clean monoclinic HfO2(-111) surface, one impact of a neutral 25 eV Ar atom, incident along the normal, aimed at a point 0.1 Å from the highest Hf atom, on a line that passes 1.69 Å from O at the top and 0.10 Å from Hf 0.9 Å below the top, slab at 0 K, depths below the host's highest atom, negative above it / r2SCAN molecular dynamics (remark: the total energy wasn't well conserved; one trajectory, not a mean) / Ek(slab) after 528 fs: 4.28 eV
hydroxylated α-cristobalite SiO2(101) with 4.9 nm⁻² single (≡Si–OH) silanols, one impact of a neutral 25 eV Ar atom, incident along the normal, aimed at a point 0.1 Å from the highest Si atom, on a line that passes 0.87 Å from O at the top and 1.68 Å from H 0.1 Å above the top, slab at 0 K, depths below the host's highest atom, negative above it / r2SCAN molecular dynamics (remark: the total energy wasn't well conserved; one trajectory, not a mean) / Ek(slab) after 60.8 fs: 8.77 eV / Ek(slab) after 100.4 fs: 8.20 eV / Ek(slab) after 139.4 fs: 9.83 eV / Ek(slab) after 178.4 fs: 7.79 eV / Ek(slab) after 217 fs: 7.64 eV / Ek(slab) after 257.1 fs: 6.99 eV
Si(100)-(2×1) surface with all dimers doubly occupied by F (one per dimer atom), one impact of a neutral 25 eV Xe atom, incident along the normal, aimed at a point 0.1 Å from the highest Si atom, on a line that passes 0.59 Å from F 1.5 Å above the top and 0.10 Å from Si at the top, slab at 0 K, depths below the host's highest atom, negative above it / r2SCAN molecular dynamics (remark: one trajectory, not a mean) / Ek(slab) after 60.7 fs: 9.02 eV / Ek(slab) after 76.7 fs: 9.07 eV / Ek(slab) after 131.9 fs: 7.21 eV / Ek(slab) after 257.3 fs: 6.19 eV / Ek(slab) after 374.3 fs: 4.10 eV / Ek(slab) after 440.3 fs: 5.07 eV
bare Si0.5Ge0.5(100), with buckled dimers (p(2×2)), one impact of a neutral 50 eV Ar atom, incident at 55° from the normal, on a line that passes 0.66 Å from Si 3.0 Å below the top and 1.91 Å from Si 1.8 Å below the top, slab at 0 K, depths below the host's highest atom, negative above it / r2SCAN molecular dynamics (remark: one trajectory, not a mean) / Ek(slab) after 26.1 fs: 0.05 eV / Ek(slab) after 30.3 fs: 0.10 eV / Ek(slab) after 48.3 fs: 4.28 eV / Ek(slab) after 66.1 fs: 17.24 eV / Ek(slab) after 116.9 fs: 22.91 eV / Ek(slab) after 176.5 fs: 14.87 eV
clean W(110) dosed with 14.2 O atoms per nm², one impact of a neutral 15 eV Ar atom, incident along the normal, aimed at a point 0.1 Å from the highest atom, which is O, on a line that passes 0.11 Å from O 1.2 Å above the top and 1.60 Å from W at the top, slab at 0 K, depths below the host's highest atom, negative above it / r2SCAN molecular dynamics (remark: one trajectory, not a mean) / Ek(slab) after 1.3 fs: 0.00 eV / Ek(slab) after 8.9 fs: 0.00 eV / Ek(slab) after 16.6 fs: 0.07 eV / Ek(slab) after 26.3 fs: 2.30 eV / Ek(slab) after 28.1 fs: 3.10 eV / Ek(slab) after 67.9 fs: 8.94 eV
clean (0001) surface of ruthenium, one impact of a neutral 75 eV Ar atom, incident along the normal, aimed at a point 0.1 Å from the highest Ru atom, on a line that passes 0.10 Å from Ru at the top and 1.48 Å from Ru 2.0 Å below the top, slab at 0 K, depths below the host's highest atom, negative above it / r2SCAN molecular dynamics (remark: one trajectory, not a mean) / Ek(slab) after 22.7 fs: 52.06 eV / Ek(slab) after 29.4 fs: 40.64 eV / Ek(slab) after 36.4 fs: 34.64 eV / Ek(slab) after 43.3 fs: 41.72 eV / Ek(slab) after 50.2 fs: 38.95 eV / Ek(slab) after 93.8 fs: 15.56 eV
clean Cu(111) dosed with 9.1 Cl atoms per nm², one impact of a neutral 25 eV Ar atom, incident along the normal, aimed at a point 0.1 Å from the highest Cu atom, on a line that passes 1.83 Å from Cl 1.6 Å above the top and 1.97 Å from Cl 1.6 Å above the top, slab at 0 K, depths below the host's highest atom, negative above it / r2SCAN molecular dynamics (remark: one trajectory, not a mean) / Ek(slab) after 529.1 fs: 5.03 eV